Simulation summary

Within ωB97M-V//r2SCAN+rVV10, HfCl4 adsorbed on a full inhibitor layer of 2,2,6,6-tetramethyl-3,5-heptanedione (enol) (bound by Hthd + OH* → C11H19O2* + H2O; 1.4 per nm²) on a-SiO2 (4.1 OH/nm²) (lateral cell area: 1.45 nm²) (remark: not checked against measurements; one patch of a glass that a learned potential made; the reference layer relaxed to a lower form; the slab has a lower form) is found to have a molecular adsorption energy (negative if bound) of -1.13 eV.